Simulation summary

orthorhombic KGe3P3 in Pmc21 | DFT (r2SCAN) | bulk modulus K: 29 GPa
orthorhombic lithium thioindate in Pna21 | r2SCAN+rVV10 | theoretical E_g^dir: 2.74 eV [experiment: band gap = 3.57 eV (298 K)]
YPd2Ga in Pnma, (101) surface | DFT (r2SCAN) (remark: on (101), next to Pd and Y) | DFT-r2SCAN energy of side-by-side H2S dissociation products: -2.30 eV
Zn2In2O5 in R3m, (11-20) surface | DFT (r2SCAN) | E_surf: 0.94 J m⁻²
RuCu3Si8P12 in P1 | DFT (r2SCAN) | G: 54 GPa | Young's modulus E: 139 GPa
hexagonal Sc6ZnTe2(10-10) slab in P-62m | RPBE | E_ads(H) from RPBE: -1.09 eV | E_ads(S) from RPBE: -3.59 eV | RPBE adsorption energy of H relative to that of S: 2.50 eV
In4Sb3Se in I-42m, (102) surface | RPBE (remark: on (102), next to In and Sb) | activation barrier E_a for dissociating gaseous H2 on the surface, calculated with the RPBE functional: 1.226 eV | RPBE energy of the H2 dissociation transition state relative to the gas-phase molecule and clean surface: 1.23 eV | final-state energy E_FS for H2 dissociation (adjacent fragments, RPBE): 0.55 eV
CsCl-type GdCd in Pm-3m | DFT (r2SCAN) | lowest antisite pair formation energy: 1.56 eV
TeSeO4 in Cc | r2SCAN+rVV10 | G: 26 GPa | Young's modulus E: 64 GPa
YZr4Ru5 in R-3m | DFT (r2SCAN) | G: 81 GPa | Young's modulus E: 210 GPa
spinel zinc gallate in Fd-3m | DFT (r2SCAN) | ρ: 6.15 g/cc | energy relative to competing phases: -56 meV atom⁻¹ | cohesive energy: 4.62 eV/atom [experiment: density = 6.08 g/cm³ (spinel, X-ray density)]
orthorhombic zinc metasilicate in Ibam, F_i | r2SCAN, against HSE06's band edges (remark: relaxed again into space group Pbca, with a volume 21% smaller than its try's) | donor ionisation energy (E_C − E_D): 4.06 eV | min(E_T − E_V, E_C − E_T) for the deepest defect level: 1.47 eV | acceptor ionisation energy (E_A − E_V): 1.47 eV
orthorhombic Hf3Zn5 in Cmcm | DFT (r2SCAN) | net magnetic moment μ: 0.00 Bohr magnetons per atom
tetragonal ordered Mg0.5Zn0.5S in P-4m2, S_i | r2SCAN, against HSE06's band edges | donor ionisation energy (E_C − E_D): 3.31 eV | acceptor ionisation energy (E_A − E_V): 3.34 eV | min(E_T − E_V, E_C − E_T) for the deepest defect level: 0.50 eV
rhombohedral Mn3CoSi4 in R3, no spin | DFT (r2SCAN) | ρ: 6.37 g/cc | cohesive energy: 4.42 eV/atom | N(E_F): 0.784 per eV per atom
monoclinic CuHg2GaS4 in Cm | hybrid DFT (HSE06) | theoretical band gap: 0.69 eV